compound & space group & case & method & result \\
\hline
BaSnS3 & R-3c & - & r²SCAN & volume 25.4 Å³ per atom \\
Sc3Sb2Se & Immm & ε_[100] = -2.4%, uniaxial & vdW-DF-cx & density of states within about 0.2 eV of the Fermi level 0.387 states/eV per atom \\
cubic inverse perovskite Ca3GeO & - & +1.5% strain along the [001] axis, no transverse cell relaxation & PET-OMat-S (machine-learned potential) & lowest optical phonon at the zone centre (negative if imaginary) 95.91 cm⁻¹ \\
ordered InAs0.8P0.2 & Imm2 & - & SCAN+rVV10 & volume 27.5 Å³ per atom \\
Na2LiPb & F-43m & - & PET-OMAD-S (machine-learned potential) & formation energy -0.17 eV per atom \\
CaZr2Ni2 & I4/mmm & - & GGA-PBEsol & volume 19.7 Å³ per atom \\
Hf2TaV3N6 & R32 & - & WC & density of states within about 0.4 eV of the Fermi level 0.434 states/eV per atom \\
Co4MnNi3B4 & Amm2 & - & HSE & density of states within about 0.4 eV of the Fermi level 0.214 states/eV per atom; spin polarisation near the Fermi level -20.94 %; largest spin moment on one atom 3.622 μB; energy of mixing from CoNiB and CoMnB in the Fmmm structure -54.09 meV/atom \\
V5Ge & Cmmm & fixed V5Sn cell & r²SCAN+SOC & theoretical band gap 0.00 eV \\
Ga3BN3As & P3m1 & - & r²SCAN & density 5.414 g/cm³; mean distance to the nearest neighbour 1.887 Å; lattice constant a 2.955 Å; lattice constant c 13.66 Å; mean distance from the B site to its 3 nearest neighbours 1.773 Å \\
Zr2W2C3 & Imm2 & on the lattice of Ti2W2C3 & r²SCAN & resistivity at 300 K 35.4 μΩ cm \\
Mg4RhPd2Au & R-3m & ε_[0001] = +1%, uniaxial & r²SCAN & mean transverse strain -0.238 % \\
In6NP2As3 & P3m1 & - & PET-OMAD-S (machine-learned potential) & volume 25.0 Å³ per atom \\
SrAg2SeTe & P3m1 & - & GGA-PBEsol & lowest optical phonon at the zone centre (negative if imaginary) 39.56 cm⁻¹ \\
delafossite AgInO2 & R-3m & -1.6% biaxial strain in the (11-20) plane & r²SCAN & energy relative to the unstrained cell 6.774 meV/atom; mean in-plane stress, positive in tension -4.387 GPa \\
ScTiNi4Al2 & P4/mmm & - & r²SCAN+rVV10 & formation energy -0.64 eV per atom \\